Computed values

- a-InGaZnO₄ at a low density of 5.24 g/cm³, O atom (bonded to 3 In and 1 Ga at 1.91 to 2.51 Å), defect-free, quenched sample 2: HSE06 on r2SCAN geometries (remark: such values missed their lab check; a learned potential made the glass) ¹⁷O QCC (C_Q) 3.42 MHz